{"formula": "monoclinic Mg3S2Se", "sg": "Cm", "xc": "vdW-DF2", "electron effective mass m* [m0]": 0.23}
{"formula": "rhombohedral Sc2SeTe2", "sg": "R-3m", "xc": "rev-vdW-DF2", "ρ_calc [g/cc]": 5.231, "nearest-neighbor distance averaged over all atoms [angstrom]": 2.830, "lattice parameter a [angstrom]": 3.974, "lattice parameter c [angstrom]": 29.53, "mean bond length between the Sc site and its 6 nearest neighbours [angstrom]": 2.837}
{"formula": "monoclinic yttrium scandium aluminum nitride (Y3Sc4AlN8)", "sg": "Pm", "xc": "PET-OMat-S (machine-learned potential)", "incompressibility [GPa]": 163}
{"formula": "perovskite cesium cadmium fluoride", "case": "-1% biaxial strain in the (001) plane", "xc": "PBEsol", "volume per atom [Å³/atom]": 17.5}